Simulation summary

At the r²SCAN level, (Ga, Lu)-codoped w-AlN with Ga on 12.5% and Lu on 12.5% of cation sites (σ = 0, single SQS configuration, Al36Ga6Lu6N48) (remark: the same calculation in HSE06 missed its lab check) shows a computed energy band gap (counting any defect levels) of 3.90 eV.
According to HSE06 on r2SCAN+rVV10 geometries, Ruddlesden-Popper Sr2TiO4 ((001) film at +2% biaxial strain, space group I4/mmm) (remark: not checked against measurements) has a computed energy band gap of 3.44 eV.
At the HSE06 on r2SCAN+rVV10 geometries level, erbium-doped ZrO2 in the polar Pca2_1 phase, Er on 6.25% of cation sites with compensating V_O on 1.56% of O sites (0 GPa, one Zr30Er2O63 quasirandom supercell, lowest of the unconstrained ferroelectric switching paths found, 32 formula units) (remark: 4f levels left out) shows a computed energy band gap (at the transition state) of 5.25 eV.
At the HSE level, baddeleyite-type (P21/c) Hf0.5Zr0.5O2 with Ge substituting 6.25% of the cations and uncompensated vacancies on 1.56% of the O sites (σ = 0, single SQS configuration, Hf15Zr15Ge2O63) (remark: not checked against measurements) shows a computed energy band gap (counting any defect levels) of 3.73 eV.
At the HSE level, monoclinic ZrO2 (space group P21/c) with 6.25% Si on the cation sublattice, the dopants stacked plane by plane in adjacent cation planes perpendicular to the c axis of the polar phase (variable-cell relaxation to zero stress, Zr30Si2O64 supercell) (remark: not checked against measurements) shows a computed energy band gap (counting any defect levels) of 5.45 eV.
According to HSE06 on r2SCAN+rVV10 geometries, Sn-alloyed BaTiO3 perovskite with 3 Sn on the Ti sublattice per 8 formula units (SQS, no configurational averaging, zero stress, space group: Cm) (remark: not checked against measurements) has a computed energy band gap of 4.21 eV.
At the HSE06 on r2SCAN+rVV10 geometries level, t-HfO2:Ni (P42/nmc) with 6.25% Ni on the cation sublattice and 3.12% charge-compensating V_O on the O sublattice (σ = 0, single SQS configuration, Hf30Ni2O62) (remark: not checked against measurements; the tetragonal cell is distorted, and is tetragonal only on average) shows a computed energy band gap (counting any defect levels) of 4.99 eV.
At the GGA-PBEsol level, tetragonal (P42/nmc) HfO2 with Si on 12.5% of the cation sites, with the dopants filling adjacent cation planes in turn, normal to the polar phase's b axis (stress-free, Hf28Si4O64 cell) (remark: not checked against measurements) shows a computed energy band gap (counting any defect levels) of 4.16 eV.
According to r2SCAN+rVV10, Ca/Si co-doped rocksalt GaN with 4.17% Ca and 4.17% Si on the cation sites (σ = 0, single SQS configuration, Ga44Ca2Si2N48) (remark: the same calculation in HSE06 missed its lab check) has a computed energy band gap (counting any defect levels) of 1.05 eV.
According to HSE06 on r2SCAN+rVV10 geometries, wurtzite Al0.83Sc0.17N doped with 4.17% Y on the cation sites (cell relaxed to zero stress, single Al38Sc8Y2N48 SQS, all units switched together via the layered hexagonal phase) has a computed energy band gap (at the transition state) of 3.37 eV.
According to HSE, Hf0.5Zr0.5O2:Ba (6.25 cat%) in the monoclinic P21/c phase with compensating V_O on 3.12% of sites (σ = 0, single SQS configuration, Hf15Zr15Ba2O62) (remark: not checked against measurements) has a computed energy band gap (counting any defect levels) of 5.43 eV.
According to HSE06 on r2SCAN+rVV10 geometries, non-polar orthorhombic (Pbcn) HfO2 with Ni on 3.12% of the cation sites and compensating vacancies on 1.56% of the O sites (stress-free, one quasi-random Hf31NiO63 cell) (remark: not checked against measurements) has a computed energy band gap (counting any defect levels) of 4.46 eV.
According to HSE06 on r2SCAN+rVV10 geometries, gadolinium-doped Hf0.5Zr0.5O2 in the polar Pca2_1 phase, Gd on 6.25% of cation sites with compensating V_O on 1.56% of O sites ((001)-oriented film at 0% biaxial strain, single Hf15Zr15Gd2O63 special quasirandom structure, lowest unconstrained polarization-switching path found for 32 formula units) (remark: 4f levels left out) has a computed energy band gap (at the transition state) of 5.21 eV.
According to DD-PBE0 on r2SCAN+rVV10 geometries, rutile TiO2 with 1 Be_Ti and 1 V_O per 12-f.u. cell (lowest-energy configuration found, zero stress, space group P1) (remark: not checked against measurements) has a computed energy band gap of 3.40 eV.
At the HSE06 on r2SCAN+rVV10 geometries level, planar-constrained hexagonal h-AlN with 50% of the cations replaced by Sc (lattice-matched in plane to wurtzite (0001), biaxially strained by -3%, one SQS supercell (Al24Sc24N48)) (remark: this method missed its lab check) shows a computed energy band gap (counting any defect levels) of 2.02 eV.
At the r²SCAN level, ZrO2:Ba (9.38 cat%) in the monoclinic P21/c phase with compensating V_O on 4.69% of sites (σ = 0, single SQS configuration, Zr29Ba3O61) (remark: not checked against measurements) shows a computed energy band gap (counting any defect levels) of 4.04 eV.